Calculated properties

pristine β-Si3N4(0001), Si atom (in H2ISi; bonded to 2 H and I, and to N of the surface) of reacted SiH2I2 (split into H2ISi (on N and Si) and I (on Si)), surface concentration Γ = 0.67 nm⁻² by r2SCAN+rVV10 (remark: the surface is metastable, as it has a lower form; other products may be lower) → distance from Si to its nearest bonded H neighbour 1.46 Å, longest Si–H bond 1.47 Å, bonded Si–I distance 2.52 Å, length of the Si-N bond to the substrate 1.72 Å, height above the topmost non-hydrogen atom of the adsorbate-free surface 1.2 Å
bare TiN(100), Si atom (in H6NSi2; bonded to 3 H and N; one of 2 alike) of the adsorbed product of the step SiH3(NSi2H6) → SiH3* + NSi2H6*, coverage 0.86 per nm² by r2SCAN+rVV10 (remark: the program warned about the relaxation's electronic state; the product may have lower forms) → distance from Si to its nearest bonded H neighbour 1.49 Å, longest Si–H bond 1.52 Å, bonded Si–N distance 1.71 Å, height above the topmost non-hydrogen atom of the adsorbate-free surface 2.7 Å
fluorinated m-HfO2(001) with 7.6 bridging F/nm², Si atom (bonded to 3 H and Si; 2.7 Å above the adsorbate-free surface's top heavy atom) of intact adsorbed Si2H6, surface concentration Γ = 0.95 nm⁻² by r2SCAN+rVV10 (remark: one of several forms of this termination; the surface is metastable, as it has a lower form) → distance from Si to its nearest bonded H neighbour 1.48 Å, longest Si–H bond 1.49 Å, Si–Si bond length 2.34 Å
bare Cu2O(111), Si atom (in C6H16NSi; bonded to 2 H and N, and to O and Cu of the surface) of reacted SiH3(NiPr2) (split into C6H16NSi (on Cu and O) and H (on Cu)), coverage 0.81 per nm² by r2SCAN+rVV10 (remark: another termination may be more stable; the surface is metastable, as it has a lower form; includes a rearrangement of the slab; other products may be lower) → distance from Si to its nearest bonded H neighbour 1.48 Å, longest Si–H bond 1.52 Å, bonded Si–N distance 1.80 Å, length of the Si-O bond to the substrate 1.62 Å, length of the Si-Cu bond to the substrate 2.80 Å, height above the topmost non-hydrogen atom of the adsorbate-free surface 1.4 Å